DFT (PBEsol) run on InCdCaNaBr6 in R3 finished: static ε_r = 11
DFT (r2SCAN) run on K2PtS2 in Cmc21, at 4 GPa finished: static ε_r = 7
DFT (PBEsol) run on Sn2Cs2Te5S in P1 (remark: doubtful) finished: static ε_r = 17
DFT (PBEsol) run on Bi2Ca2Ba in P-3m1 (remark: doubtful) finished: static ε_r = 15
DFT (r2SCAN) run on CdNa2SiSe4 in I-42m finished: static ε_r = 15
DFT (PBEsol) run on ZnCN2 in R-3m finished: static ε_r = 17
DFT (PBEsol) run on SnCaAg2Cl6 in R3, using the Ag2PbSnCl6 cell parameters finished: static ε_r = 17
DFT (r2SCAN) run on AgLi3Cl4 in I-42m finished: static ε_r = 5